DFT results

- monoclinic ZrO₂, vacancy–Nb complex (Vac_{O}–Nb_{Zr}), charge 0, spin 1/2, on the O site with 4 Zr at a mean 2.21 Å, about C1 symmetry, nucleus: Zr with 6 O at 2.04 to 2.25 Å, 3.46 Å from the atom with the most spin: PBEsol on HSE06 geometries (remark: not checked against measurements) quadrupole coupling eQVzz/h of ⁹¹Zr -40.0 MHz
- HfZrO4 (space group Pc), La on Hf's site next to a vacancy of O, polar orthorhombic phase, Hf and Zr in alternate (001) planes, charge 0, spin 1/2, on the O site with 2 Hf and 1 Zr at a mean 2.11 Å, about C1 symmetry, nucleus: Zr with 6 O at 2.04 to 2.23 Å, with the most spin: r²SCAN on HSE06 geometries quadrupole coupling eQVzz/h of ⁹¹Zr -51.2 MHz, net spin on the atom (in its Voronoi cell) 0.305 electrons
- zircon (ZrSiO₄), O vacancy defect (Vac_{O}), charge +1, spin 1/2, about Cs symmetry, nucleus: Zr with 7 O at 2.08 to 2.23 Å, 3.13 Å from the atom with the most spin: r²SCAN on HSE06 geometries (remark: this charge is never the stable one) quadrupole coupling eQVzz/h of ⁹¹Zr -41.2 MHz, net spin on the atom (in its Voronoi cell) 0.046 electrons
- ferroelectric orthorhombic HfO₂, Zr–Ta complex (Zr_{Hf}–Ta_{Hf}), charge 0, spin 1/2, about C1 symmetry, nucleus: Zr with 7 O at 2.04 to 2.28 Å, part of the defect, 3.77 Å from the atom with the most spin: HSE06 hybrid DFT (remark: not checked against measurements; the electron may be partly the host's own) quadrupole coupling eQVzz/h of ⁹¹Zr 18.5 MHz, field-gradient asymmetry η 0.87
- corundum (Al₂O₃), Zr–Si complex (Zr_{Al}–Si_{Al}), charge +1, spin 1/2, about C1 symmetry, nucleus: Zr with 6 O at 1.99 to 2.19 Å, part of the defect and with the most spin: HSE06 hybrid DFT (remark: not checked against measurements; this charge is never the stable one) quadrupole coupling eQVzz/h of ⁹¹Zr -46.5 MHz, field-gradient asymmetry η 0.53